Calculated properties

Compound & Case & Method & Remark & Defect level (+1/0) above E_V of 4H-SiC [eV] & Defect level (0/-1) above E_V of 4H-SiC [eV] & Defect level (-1/-2) above E_V of 4H-SiC [eV] \\
\hline
interstitial C near the SiO2/4H-SiC interfaces on both polar faces & depth 6.8 Å in 4H-SiC, interface 1, (0001) Si-face 4H-SiC against SiO2, 1 C + 2 Si coordinated (charge +2), 1 C + 3 Si coordinated (charge -2) & r2SCAN & one site in one model; the same calculation in HSE06 missed its lab check & 1.29 & 2.04 & 2.42 \\